Calculated properties

Calculations on theta-CuAl2 (I4/mcm) ((001) top surface, current along [100], single crystal with fully diffuse surfaces) with r2SCAN + a Boltzmann size-effect model (remark: not checked against measurements; its bulk resistivity comes from a calculation that missed its lab check) yield a film resistivity ρ at t = 5 nm, T = 295 K of 18.9 μΩ-cm, a film resistivity ρ at t = 10 nm, T = 295 K of 12.1 μΩ-cm and a film resistivity ρ at t = 20 nm, T = 295 K of 8.57 μΩ-cm.

Calculations on cubic ZrP (J ∥ [1-10] on (110), single crystal, Fuchs-Sondheimer-type diffuse surfaces with p = 0) with r2SCAN + a Boltzmann size-effect model (remark: not checked against measurements; its bulk resistivity comes from a calculation that missed its lab check) yield a film resistivity ρ at t = 5 nm, T = 295 K of 41.4 μΩ-cm, a film resistivity ρ at t = 10 nm, T = 295 K of 34.0 μΩ-cm and a film resistivity ρ at t = 20 nm, T = 295 K of 30.6 μΩ-cm.

Calculations on Cu₂Al₃ (P-3m1) (J ∥ [0001] on (11-20), single crystal, Fuchs-Sondheimer-type diffuse surfaces with p = 0) with r2SCAN + a Boltzmann size-effect model (remark: not checked against measurements; its bulk resistivity comes from a calculation that missed its lab check) yield a film resistivity ρ at t = 5 nm, T = 295 K of 22.9 μΩ-cm, a film resistivity ρ at t = 10 nm, T = 295 K of 15.9 μΩ-cm and a film resistivity ρ at t = 20 nm, T = 295 K of 11.9 μΩ-cm.

Calculations on LiPd₂Sn (Fm-3m) (no grain boundaries, completely diffuse surface scattering, orientation average) with RPBE + a Boltzmann size-effect model (remark: not checked against measurements; its bulk resistivity comes from a calculation that missed its lab check; the lattice has imaginary phonons at 295 K in one or more functionals) yield a film resistivity ρ at t = 5 nm, T = 295 K of 19.0 μΩ-cm, a film resistivity ρ at t = 10 nm, T = 295 K of 14.8 μΩ-cm, a film resistivity ρ at t = 20 nm, T = 295 K of 12.5 μΩ-cm and a film resistivity ρ at t = 50 nm, T = 295 K of 11.1 μΩ-cm.

With r2SCAN + a Boltzmann size-effect model, we obtain for V₂GaC (P6₃/mmc) (J ∥ [-12-10] on (10-11), single crystal, Fuchs-Sondheimer-type diffuse surfaces with p = 0) (remark: not checked against measurements; its bulk resistivity comes from a calculation that missed its lab check) a film resistivity ρ at t = 5 nm, T = 295 K of 27.9 μΩ-cm, a film resistivity ρ at t = 10 nm, T = 295 K of 22.6 μΩ-cm and a film resistivity ρ at t = 20 nm, T = 295 K of 19.9 μΩ-cm.

With r2SCAN + a Boltzmann size-effect model, we obtain for CaZn₂Al₂ (I4/mmm) ((100) surface orientation, in-plane transport direction orthogonal to [010], no grain boundaries, purely diffuse surface scattering) (remark: not checked against measurements; its bulk resistivity comes from a calculation that missed its lab check) a film resistivity ρ at t = 5 nm, T = 295 K of 17.6 μΩ-cm, a film resistivity ρ at t = 10 nm, T = 295 K of 14.5 μΩ-cm and a film resistivity ρ at t = 20 nm, T = 295 K of 12.6 μΩ-cm.

Calculations on Ta₂N (P-3m1) (no grain boundaries, completely diffuse surface scattering, orientation average) with r2SCAN + a Boltzmann size-effect model (remark: not checked against measurements; its bulk resistivity comes from a calculation that missed its lab check) yield a film resistivity ρ at t = 5 nm, T = 295 K of 29.1 μΩ-cm, a film resistivity ρ at t = 10 nm, T = 295 K of 23.9 μΩ-cm, a film resistivity ρ at t = 20 nm, T = 295 K of 21.4 μΩ-cm and a film resistivity ρ at t = 50 nm, T = 295 K of 19.9 μΩ-cm.

Calculations on YMgCu₄ (F-43m) (no grain boundaries, completely diffuse surface scattering, orientation average) with RPBE + a Boltzmann size-effect model (remark: not checked against measurements; its bulk resistivity comes from a calculation that missed its lab check) yield a film resistivity ρ at t = 5 nm, T = 295 K of 26.8 μΩ-cm, a film resistivity ρ at t = 10 nm, T = 295 K of 20.3 μΩ-cm, a film resistivity ρ at t = 20 nm, T = 295 K of 16.8 μΩ-cm and a film resistivity ρ at t = 50 nm, T = 295 K of 14.8 μΩ-cm.

With r2SCAN + a Boltzmann size-effect model, we obtain for NbPd₂ (Immm) ((011) surface orientation, in-plane transport direction orthogonal to [100], no grain boundaries, purely diffuse surface scattering) (remark: not checked against measurements; its bulk resistivity comes from a calculation that missed its lab check) a film resistivity ρ at t = 5 nm, T = 295 K of 36.5 μΩ-cm, a film resistivity ρ at t = 10 nm, T = 295 K of 27.8 μΩ-cm and a film resistivity ρ at t = 20 nm, T = 295 K of 23.1 μΩ-cm.

Calculations on D022 Al₃Nb (I4/mmm) (single-crystalline D0_22 phase, (110) top surface, I ∥ [1-11], specularity parameter p = 0 at all surfaces) with r2SCAN + a Boltzmann size-effect model (remark: not checked against measurements; its bulk resistivity comes from a calculation that missed its lab check) yield a film resistivity ρ at t = 5 nm, T = 295 K of 76.5 μΩ-cm, a film resistivity ρ at t = 10 nm, T = 295 K of 53.2 μΩ-cm and a film resistivity ρ at t = 20 nm, T = 295 K of 39.3 μΩ-cm.

Calculations on CuAuSn (I4/mmm) (no grain boundaries, completely diffuse surface scattering, orientation average) with PBEsol + a Boltzmann size-effect model (remark: not checked against measurements; its bulk resistivity comes from a calculation that missed its lab check) yield a film resistivity ρ at t = 5 nm, T = 295 K of 21.9 μΩ-cm, a film resistivity ρ at t = 10 nm, T = 295 K of 16.5 μΩ-cm, a film resistivity ρ at t = 20 nm, T = 295 K of 13.5 μΩ-cm and a film resistivity ρ at t = 50 nm, T = 295 K of 11.8 μΩ-cm.

With PBEsol + a Boltzmann size-effect model, we obtain for YAu₂Si₂ (I4/mmm) (no grain boundaries, completely diffuse surface scattering, orientation average) (remark: not checked against measurements; its bulk resistivity comes from a calculation that missed its lab check) a film resistivity ρ at t = 5 nm, T = 295 K of 32.5 μΩ-cm, a film resistivity ρ at t = 10 nm, T = 295 K of 24.7 μΩ-cm, a film resistivity ρ at t = 20 nm, T = 295 K of 20.6 μΩ-cm and a film resistivity ρ at t = 50 nm, T = 295 K of 18.1 μΩ-cm.